First-principles data

CHClBr → CClBr + H (gas phase) by PBE0-D3(BJ)//ωB97X-D3(BJ) (remark: not checked against measurements) => bond dissociation energy at 0 K 3.81 eV
Cu [Fm-3m], kink in the A step (close-packed, with a square microfacet) on the (111) surface, unreconstructed, from the vicinal (15 13 23) surface with kinks 11.4 Å apart and terraces 8.3 Å wide by RPBE on rescaled PBEsol geometries (remark: the same calculation in r2SCAN+rVV10 missed its lab check; not converged with the slab's thickness or the k-mesh) => kink formation energy 112 meV, mean distance between thermal kinks (estimated at 25 °C for independent kinks) 9.9 nm, mean distance between thermal kinks (estimated at 200 °C for independent kinks) 2.2 nm, mean distance between thermal kinks (estimated at 400 °C for independent kinks) 1.1 nm
Si3H8 adsorbed on Ru/Si-terminated CsCl-type RuSi(110) precovered with 1.2 dmbd per nm², 1.7 nm² cell, dmbd: 2,3-dimethylbutadiene by rev-vdW-DF2 (remark: this method missed its lab check on clean surfaces; an adsorbate has partly split; it may split as it lands; the clean surface's cell may differ in width) => change in adsorption energy from the clean surface (positive if weaker) 0.17 eV
the gas-phase reaction MoO2Br2 + Si(CH3)(OSiH3)3 → MoO(OSi(OSiH3)3)(CH3)Br2, second reactant: a molecular model of a methyl; surface modeled: a low-k organosilicate by PBE0-D3(BJ)//ωB97X-D3(BJ) (remark: not checked against measurements) => reaction enthalpy at 298 K -33.5 kJ/mol
gaseous Pd(CO)2, name: dicarbonylpalladium by binary-encounter-Bethe (BEB) theory on Hartree-Fock orbitals with an ωB97M-V threshold (remark: not checked against measurements; Hartree-Fock's electronic state may differ from DFT's) => total electron-impact ionization cross section at 70 eV 10.5 Å², total electron-impact ionization cross section at 100 eV 10.7 Å², total electron-impact ionization cross section at 200 eV 9.23 Å², total electron-impact ionization cross section at 500 eV 5.80 Å², total electron-impact ionization cross section at 1000 eV 3.62 Å²
amorphous In-Ga-Zn oxide (In:Ga:Zn = 4:2:3), Ga atom (bonded to 4 O at 1.84 to 1.88 Å), defect-free, quenched sample 3 by r2SCAN with semicore states (remark: such values missed their lab check; a learned potential made the glass) => quadrupole coupling C_Q of ⁷¹Ga 19.7 MHz
interstitial O in amorphous InGaZnO4 of low density (5.53 g/cm³), at a site where it rests at charge 0 as a peroxide ion, with O bonded to Zn at 2.06 Å, Ga at 2.23 Å, In at 2.43 Å, and O bonded to Zn at 2.03 Å, In at 2.19 Å by HSE06 hybrid DFT (remark: a learned potential made the glass; not checked against measurements, and a related check on crystals missed; a single hole may be bound too weakly; one site in one model) => transition level below conduction band (0/-1) 0.90 eV, transition level below conduction band (-1/-2) 0.92 eV, transition level above valence band (0/-1) 1.77 eV, transition level above valence band (-1/-2) 1.75 eV
chlorine-assisted abstraction BH3* + Cl* → BH2* + HCl* on Mo(110) precovered with 5.3 Cl per nm², in-plane cell area 1.12 nm² by harmonic transition-state theory on optB88-vdW//rev-vdW-DF2 (remark: the same calculation in rev-vdW-DF2 missed its lab check on clean surfaces' barriers; the layer rearranges into a higher form than its reference, and a lower one may exist; an adsorbed state may be short-lived) => log10 of the backward rate constant in s⁻¹ (300 °C, per site at unit coverages) 9.1
Ti impurity at the (11-22) symmetric tilt boundary with [1-100] tilt axis in hexagonal close-packed Ru, replacing Ru at the most open boundary site, coverage of one solute atom per 0.95 nm² by r2SCAN meta-GGA (remark: this method missed its lab check) => segregation energy from a substitutional site in bulk Ru (negative if bound) -0.28 eV
surface dissociation step HN(CH3)2* + * → N(CH3)2* + H* on Al/Ir-terminated IrAl(110) by rev-vdW-DF2 (remark: this method missed its lab check) => activation barrier from the adsorbed reactant 0.93 eV, energy of the transition state relative to the gas-phase reactant -0.26 eV
AsH3 on the bare RuAl(110) surface, coverage 1.00 per nm², reacted: split into AsH (on Al and Ru) and 2 × H (on Ru), 2 As-H bonds opened by rev-vdW-DF2 (remark: the same calculation in r2SCAN+rVV10 missed its lab check; other products may be lower) => reactive adsorption energy from the gas (negative if exothermic) -3.27 eV
gaseous RhI, name: rhodium monoiodide by r2SCAN-D4//ωB97X-D3(BJ) (remark: not checked against measurements; probably a little low, as the bonds to iodine come out too short) => vertical electron affinity 1.67 eV, anion vertical detachment energy 1.66 eV
bare Cu(111) versus amorphous SiO2 with 4.1 OH per nm², initial uptake of tetrakis(tert-butoxo)hafnium after the inhibitor bis(dimethylamino)dimethylsilane (100 Pa; a layer with a one-molecule gap in each cell wherever it stays), precursor at 10 Pa by transition-state theory on rev-vdW-DF2//r2SCAN+rVV10 (no better than guessing on published processes) (remark: this method missed its lab check on sticking probabilities; first steps on ideal surfaces, not a film's selectivity; one patch of a glass that a learned potential made; the slab has a lower form; this approach missed its lab check on selectivity; uptake on SiO2 may be too high) => log10 of the uptake rate on Cu(111) over that on SiO2 (150 °C) 2.2
isolated neutral F–Sb atom pair, lowest-lying state found, classical elastic scattering, repulsive part of the interaction, vs. relative kinetic energy by scalar-relativistic Hartree-Fock (remark: not checked against measurements) => momentum-transfer cross section (at 100 eV) 3.29 Å², momentum-transfer cross section (at 300 eV) 1.98 Å², momentum-transfer cross section (at 1000 eV) 0.963 Å², momentum-transfer cross section (at 3000 eV) 0.446 Å²
4H-SiC [P6_3mc, hexagonal], Ni_i, 4H polytype, neutral charge state, defect concentration 1 × 10²⁰ cm⁻³ by PBEsol (partly with r2SCAN force constants) + T-matrix and Boltzmann transport (remark: the same calculation in r2SCAN missed its lab check; from a small supercell, whose images affect the defect strongly) => mean phonon-defect scattering rate (2 THz) 0.60 ns⁻¹, mean phonon-defect scattering rate (3 THz) 5.3 ns⁻¹, mean phonon-defect scattering rate (4 THz) 55 ns⁻¹, mean phonon-defect scattering rate (6 THz) 130 ns⁻¹, mean phonon-defect scattering rate (8 THz) 65 ns⁻¹, mean phonon-defect scattering rate (12 THz) 42 ns⁻¹
amorphous SiO2 with 4.1×10¹⁴ OH/cm², reaction O-H* + Ru(tmm)(CO)3 → O-Ru(CO)3(tmm·H)* (Ru(tmm)(CO)3 = tricarbonyl(trimethylenemethane)ruthenium) at a full inhibitor layer of acetic acid (bound by AcOH + OH* → C2H3O2* + H2O; 3.4 per nm²), A = 1.45 nm² per cell by r2SCAN+rVV10 (remark: not checked against measurements; one patch of a glass that a learned potential made; the slab has a lower form) => reaction energy (from the separated reactants to the adsorbed products) 0.74 eV
cyclic surface species [C(CH2CH3)(SiCl)CHCHCHCH] on the Si termination of CoSi2(111) by optB88-vdW//rev-vdW-DF2 (remark: the same calculation in rev-vdW-DF2 missed its lab check) => formation energy (against CH4(g), SiH4(g), HCl(g) and H2(g)) 5.05 eV
wurtzite AlN doped with 33.3% Yb on the cation sites, 0 GPa, Al32Yb16N48 quasirandom supercell, single configuration by r2SCAN+rVV10 (remark: not checked against measurements) => lattice constant a 3.322 Å, lattice constant c 5.121 Å
isolated neutral Ti–Mo atom pair, lowest potential curve found, separated-atom asymptote set to zero by scalar-relativistic ωB97M-V (remark: not checked against measurements) => interaction energy (0.25 Å apart) 9598.2 eV, interaction energy (0.3 Å apart) 6388.7 eV, interaction energy (0.35 Å apart) 4302.1 eV, interaction energy (0.4 Å apart) 2980.7 eV, interaction energy (0.45 Å apart) 2140.6 eV, interaction energy (0.5 Å apart) 1573.6 eV
Cu2O(100) with 5.6 bridging OH per nm² (a model of copper's native oxide), tetrakis(dimethylamido)hafnium adsorbed on a full inhibitor layer of ethanol (bound by EtOH + OH* → C2H5O* + H2O; 5.6 per nm²), less one molecule per cell,, 1.43 nm² cell by r2SCAN+rVV10 (remark: not checked against measurements) => molecular adsorption energy (negative if bound) -0.68 eV
baddeleyite-type HfO2, P_Hf, charge -1, atom: O with 1 P at 1.65 Å and 2 Hf at 2.12 to 2.24 Å, 1.6 Å from the defect by r2SCAN meta-GGA => Bader charge of O (ground state) -1.46 e, change in the Bader charge of O (from the perfect crystal) -0.17 e
Ge(100)-(2×1):H with one H per dimer atom, etch step (*Ge)2(*GeH)GeF + HF(g) + HF(g) → (*Ge)2GeF2 + *GeH2 + HF(g) (HF breaking the Ge-Ge dimer bond, with a second HF as the proton's relay), simulation cell of 1.28 nm² by r2SCAN+rVV10 (remark: so low a frequency is only rough) => lower bound on the transition state's imaginary frequency 147 cm-1
a regular O atom near the interface of amorphous Al2O3 on amorphous InGaZn4O7, 2.2 Å into the amorphous InGaZn4O7 from interface 1, total charge +1, reaction: O-H → H on another O, sought towards the channel's middle by HISS + transition-state theory with a kT/h prefactor (remark: one path at one site in one model; not checked against measurements) => log10 of the zero-point-corrected reverse rate per second (at 125 °C) 0.6, log10 of the zero-point-corrected reverse rate per second (at 400 °C) 5.8
dissociation of ZnFCl⁻ into ZnF and Cl⁻ in the gas phase by ωB97M-V//ωB97X-D3(BJ) (remark: not checked against measurements) => dissociation energy at 0 K 1.81 eV
γ-TiAl(110) (Al termination) with a NH2 adlayer, in-plane cell area 1.37 nm² by rev-vdW-DF2 (remark: the surface itself rearranges) => work function (5.8 per nm²) 2.68 eV, mean Bader charge per adsorbate (5.8 per nm²) -0.92 e, work function (8.8 per nm²) 2.30 eV, mean Bader charge per adsorbate (8.8 per nm²) -0.92 e
CH3 adsorbed on Pt(111), in-plane cell area 1.29 nm² by RPBE//rev-vdW-DF2 => mean adsorption energy per adsorbate (negative if bound) (10.1 per nm²) -1.14 eV, mean adsorption energy per adsorbate (negative if bound) (10.9 per nm²) -0.97 eV
single Au adatom on a free-standing h-BN monolayer containing a single B vacancy by r2SCAN+rVV10 (remark: this method missed its lab check) => binding energy (at its deepest site, against the free atom, positive if bound) 3.94 eV, energy relative to the free atom (at the transition state for passing through) -3.08 eV, energy relative to bulk Au (at its deepest site) -0.12 eV, energy relative to bulk Au (at the transition state for passing through) 0.73 eV, energy relative to an adatom on the pristine sheet (at its deepest site) -3.39 eV, energy relative to an adatom on the pristine sheet (at the transition state for passing through) -2.54 eV
W5Si3 [I4/mcm, tetragonal], off-center O on the Si site, Si (4a) site by LAK + defect scattering theory (remark: not checked against measurements; spin-orbit coupling would change it) => residual resistivity in the dilute limit (averaged over directions) 42.0 μΩ cm per at.%
Ge-substituted ZrO2 with the tetragonal P42/nmc structure and an Ge cation fraction of 18.8%, 0 GPa, Zr26Ge6O64 quasirandom supercell, single configuration by DFT-LDA (remark: the same calculation in r2SCAN+rVV10 missed its lab check; the monoclinic phase is strongly distorted) => energy relative to the monoclinic phase -28.6 meV per formula unit
e + Si(CF3)F → CF3 + SiF+ + 2e (dissociative ionization, gas phase) by PBE0-D3(BJ)//ωB97X-D3(BJ) (remark: not checked against measurements) => thermochemical threshold energy at 0 K 10.34 eV
bare TiN(100), C atom (in C5H9O2; bonded to 2 O and C) of reacted tBuCOOH (split into C5H9O2 (on Ti) and H (on Ti)), coverage 0.86 per nm² by r2SCAN ΔSCF on r2SCAN+rVV10 geometries (remark: not checked against measurements; other products may be lower) => core-level C 1s binding-energy shift (relative to C bonded to 2 O and C in gaseous tBuCOOH, after adding the adsorbate-free surface's work function) -4.40 eV, initial-state part of the C 1s shift (relative to C bonded to 2 O and C in gaseous tBuCOOH, after adding the adsorbate-free surface's work function) -0.72 eV, final-state (screening) part of the C 1s shift (relative to C bonded to 2 O and C in gaseous tBuCOOH, after adding the adsorbate-free surface's work function) -3.68 eV
the gas-phase reaction Te(NEt2)2 → Te(NHEt)(NEt2) + C2H4 by transition-state theory on CCSD(T)//PBE0-D3(BJ) (remark: not checked against measurements) => log10 of the high-pressure rate constant in s⁻¹ (200 °C) -15.6, log10 of the high-pressure rate constant in s⁻¹ (300 °C) -10.5, log10 of the high-pressure rate constant in s⁻¹ (400 °C) -7.0